Computed values

crystal & symmetry & functional & remark & result \\
\hline
CsBiF4 & P4/mmm, #123 & M11-L & - & hole mass (harmonic mean over directions) 1.655 m_e \\
In4Ga3N7 & R3m & DFT-r2SCAN & - & hole mass (harmonic mean over directions) 0.166 m_e \\
RbGaSbH & P3m1, #156 & DFT-r2SCAN & - & hole mass (harmonic mean over directions) 0.132 m_e \\
Sn2Ge2SeS2Te & Pm & rVV10 & - & hole mass (harmonic mean over directions) 0.634 m_e; shear modulus (Hill average) 15.40 GPa; Young's modulus (Hill average) 38.96 GPa; highest zone-centre vibration of the computed cell 268.3 cm⁻¹; energy of mixing from Sn2Ge2Se3Te and Sn2Ge2S3Te in the Pm structure 1.537 meV/atom; Poisson's ratio (Hill average) 0.265 \\
Cd2Zn4SeTe5 & P3m1 & PBEsol+D3(BJ)+U & - & hole mass (harmonic mean over directions) 0.206 m_e \\
NaAgS & P4/nmm, #129 & DFT-PBEsol & doubtful: the gap is so narrow that the bands may be inverted & hole mass (harmonic mean over directions) 0.185 m_e \\
ordered Ge0.5Sn0.5S0.75Se0.25 & Cm, #8 & N12 & doubtful & hole mass (harmonic mean over directions) 0.270 m_e \\
LiZrIrSi & F-43m & mTASK & - & hole mass (harmonic mean over directions) 0.624 m_e \\
AgCuAl2S2Te2 & C2, #5 & DFT-HSE06 & doubtful & hole mass (harmonic mean over directions) 0.736 m_e \\
ordered Cd0.6Zn0.2Hg0.2Se0.8Te0.2 & Cm, #8 & DFT-PBEsol & doubtful: the gap is so narrow that the bands may be inverted & hole mass (harmonic mean over directions) 0.075 m_e \\
CdB2TiO6 & R-3, #148 & LDA+U & - & hole mass (harmonic mean over directions) 1.118 m_e \\
Ba2TlVO6 & Fm-3m, #225 & SCAN & doubtful & hole mass (harmonic mean over directions) 1.496 m_e \\